RPBE//r2SCAN+rVV10 run on adsorbate-free c(4×4)β GaAs(001), reaction GeH4(g) → GeH3* + H* (dissociative adsorption) at the two atoms of one dimer (bare As and bare As), dimer in the middle position of its block, in-plane cell area 1.28 nm² (remark: r2SCAN+rVV10 missed its lab check on barriers; other bonds change too) finished: reverse barrier = 0.69 eV
r2SCAN+rVV10 run on a Si dangling bond (backed by three Si) near the interface of HfSiO4 on Si(001), 0.5 Å into the Si from interface 2, the lower (001) face of Si against HfSiO4, total charge 0, reaction: Si• + H2O → Si-OH + H (remark: one path at one site in one model; the released atom ends up bonded, not free; an end point may not be fully relaxed; more than one step, with one saddle converged; the path dips below its end; not checked against measurements) finished: reverse barrier = 1.07 eV
rev-vdW-DF2//r2SCAN+rVV10 run on Ge(111) with a single hydrogen atom chemisorbed on each first-layer germanium atom, etch step (*Ge)GeF3 + H2O(g) → *GeH + GeF3(OH)(g) (H2O breaking the last Ge-Ge back bond; once the site has reacted with 2 HF), cell area 1.25 nm² (remark: r2SCAN+rVV10 missed its lab check on barriers; may include the relief of strain in an etched pit) finished: reverse barrier (from the adsorbed products) = 1.30 eV
r2SCAN+rVV10 run on anatase TiO2(001) with a terminal hydroxyl coverage of 4.7 OH/nm², reaction O-H* + SiH2(NEt2)2 → O-SiH2(NEt2)* + HNEt2 (first ligand exchange), 1.28 nm² supercell (remark: this method missed its lab check on barriers; a barrierless path may exist; a higher saddle may lie on the way; the saddle covers only a later part of the step; the saddle covers only part of the step) finished: reverse barrier (from the adsorbed products) = 0.53 eV